InGaZnO4 (R3m) with Tl on 25% of the In sites (3.1×10²¹ cm⁻³), crystal with Ga and Zn in separate layers, periodic array of neutral dopants, at the undoped r2SCAN lattice, no spin-orbit coupling
functional: TASK on r²SCAN geometries
remark: not checked against measurements
mean energy of the Tl s level in the conduction band (above the valence band edge): 3.75 eV
bottom of the Tl s level in the conduction band (above the valence band edge): 2.83 eV
top of the Tl s level in the conduction band (above the valence band edge): 4.12 eV
filling of the Tl s level in the conduction band: 0.0 %
share on Tl of the Tl s level in the conduction band: 40 %

Tl-doped β-Ga₂O₃ (C2/m, 8.33% of Ga sites substituted, 3.2×10²¹ cm⁻³), periodic neutral impurity centers of C_1h symmetry, 6 O in the first coordination shell, pristine r2SCAN lattice vectors, non-SOC calculation
functional: HSE06 on r²SCAN geometries
remark: not checked against measurements
mean energy of the Tl s level in the conduction band (above the valence band edge): 5.61 eV
bottom of the Tl s level in the conduction band (above the valence band edge): 5.37 eV
top of the Tl s level in the conduction band (above the valence band edge): 5.79 eV
filling of the Tl s level in the conduction band: 0.0 %
share on Tl of the Tl s level in the conduction band: 39 %